Simulation summary

Q: What does revPBE+D3(BJ) give for InAlO3 in R32 (+0.5% biaxial strain in the (0001) plane)?
A: The cell volume per atom is 10.8 Å^3/atom.